1. ZnRhCoMn (F-43m): r2SCAN nearest neighbours (Co–Zn) 2.56 Å, nearest neighbours (Mn–Co) 2.56 Å, nearest neighbours (Mn–Rh) 2.56 Å
2. Sr2LaInO (P4/mmm): r2SCAN+rVV10 nearest neighbours (Sr–O) 2.56 Å, nearest neighbours (La–O) 2.57 Å, nearest neighbours (La–In) 3.62 Å
3. Zn₈PdIr₂ (Cmmm): r2SCAN nearest neighbours (Ir–Zn) 2.45 Å, nearest neighbours (Pd–Zn) 2.49 Å, nearest neighbours (Zn–Zn) 2.59 Å
4. NpInK₂Cl₆ (C2/m): r2SCAN+U nearest neighbours (Np–Cl) 2.75 Å, nearest neighbours (In–Cl) 3.10 Å, nearest neighbours (K–Cl) 3.13 Å
5. ZnCoSc₂C (P4/mmm): r2SCAN nearest neighbours (Co–C) 1.80 Å, nearest neighbours (Sc–C) 2.29 Å, nearest neighbours (Sc–Zn) 2.91 Å
6. PaCaNa₂S₄ (P2/m): r2SCAN nearest neighbours (Pa–S) 2.71 Å, nearest neighbours (Ca–S) 2.83 Å, nearest neighbours (Na–S) 2.87 Å
7. Hg₂Li₃SbO₆ (C2/m): r2SCAN nearest neighbours (Sb–O) 2.00 Å, nearest neighbours (Li–O) 2.04 Å, nearest neighbours (Hg–O) 2.38 Å
8. NpF₅ (C2/c): r2SCAN+rVV10 nearest neighbours (Np–F) 2.00 Å
9. Ga₂ZnCa₈ (C2/m): r2SCAN nearest neighbours (Ca–Ga) 3.05 Å, nearest neighbours (Ca–Zn) 3.20 Å
10. C₃₄H₃₂Cl₄CuN₆O₂ (P-1): r2SCAN+rVV10 nearest neighbours (N–Cu) 1.98 Å, nearest neighbours (Cu–Cl) 2.26 Å
11. ZnAu₄Ag (C2/m): r2SCAN nearest neighbours (Au–Zn) 2.84 Å, nearest neighbours (Ag–Au) 2.85 Å
12. ZrAg₂KF₈ (P-1): r2SCAN nearest neighbours (Zr–F) 2.01 Å, nearest neighbours (Ag–F) 2.15 Å, nearest neighbours (K–F) 2.62 Å
13. Ag₃KO₂ (Ibam): r2SCAN nearest neighbours (Ag–O) 2.08 Å, nearest neighbours (K–O) 2.60 Å
14. W₄V₅Ta (P4/mmm): r2SCAN nearest neighbours (V–W) 2.63 Å, nearest neighbours (Ta–V) 2.74 Å
15. ZnMg₆CaO₈ (P4/mmm): r2SCAN nearest neighbours (Mg–O) 2.01 Å, nearest neighbours (Ca–O) 2.16 Å, nearest neighbours (Zn–O) 2.16 Å
16. SnIn₃Mg₄Ba₂ (P-4m2): r2SCAN nearest neighbours (Mg–In) 2.87 Å, nearest neighbours (Mg–Sn) 2.96 Å, nearest neighbours (Ba–Mg) 3.75 Å
17. Mn₂CaFr₃F₉ (P-3m1): r2SCAN+U nearest neighbours (Mn–F) 2.16 Å, nearest neighbours (Ca–F) 2.30 Å, nearest neighbours (Fr–F) 3.12 Å
18. Sn₆Co₇Ti₄ (R-3m): r2SCAN nearest neighbours (Co–Sn) 2.51 Å, nearest neighbours (Ti–Co) 2.52 Å
19. Fe3Ni5 (Cmmm): r2SCAN nearest neighbours (Fe–Ni) 2.48 Å
20. NdBrF₂ (R-3m): r2SCAN+rVV10 nearest neighbours (Nd–F) 2.36 Å, nearest neighbours (Nd–Br) 3.08 Å
21. Cu₇AgF₁₂ (R-3): r2SCAN+U nearest neighbours (Cu–F) 1.95 Å, nearest neighbours (Ag–F) 2.57 Å
22. CuHf₄Ge (I422): r2SCAN nearest neighbours (Cu–Ge) 2.65 Å, nearest neighbours (Hf–Cu) 2.80 Å
23. Ca3HgF8 (Pm-3m): r2SCAN nearest neighbours (Ca–F) 2.36 Å, nearest neighbours (Hg–F) 2.40 Å
24. AlZnAg₅ (Cmcm): r2SCAN nearest neighbours (Ag–Zn) 2.52 Å, nearest neighbours (Ag–Al) 2.66 Å
25. CoCO₃ (Cmcm): r2SCAN+U nearest neighbours (C–O) 1.28 Å, nearest neighbours (Co–O) 2.10 Å
26. SnCaRbCl₅ (C2/c): r2SCAN+rVV10 nearest neighbours (Sn–Cl) 2.61 Å, nearest neighbours (Ca–Cl) 2.73 Å, nearest neighbours (Rb–Cl) 3.27 Å
27. Cu₇Mg₂Y₃ (R-3m): r2SCAN nearest neighbours (Cu–Cu) 2.54 Å, nearest neighbours (Mg–Cu) 2.64 Å, nearest neighbours (Y–Cu) 2.98 Å, nearest neighbours (Y–Mg) 3.07 Å
28. Y₈SiAs₃Te₄ (R-3m): r2SCAN+rVV10 nearest neighbours (Y–Si) 2.84 Å, nearest neighbours (Y–As) 2.87 Å, nearest neighbours (Y–Te) 3.11 Å
29. Pt3AlSi5 (C2/c): r2SCAN nearest neighbours (Pt–Si) 2.48 Å, nearest neighbours (Pt–Al) 2.52 Å
30. SnZnF₄ (C2/c): r2SCAN nearest neighbours (Zn–F) 1.99 Å, nearest neighbours (Sn–F) 2.17 Å
31. AuLaBaTeS₂ (Cmcm): r2SCAN+rVV10 nearest neighbours (Au–S) 2.52 Å, nearest neighbours (Au–Te) 2.78 Å, nearest neighbours (La–S) 2.92 Å, nearest neighbours (Ba–S) 3.23 Å
32. Al₃NiTi₃Si₂ (P-62m): r2SCAN nearest neighbours (Ni–Al) 2.40 Å, nearest neighbours (Al–Si) 2.49 Å, nearest neighbours (Ti–Ni) 2.62 Å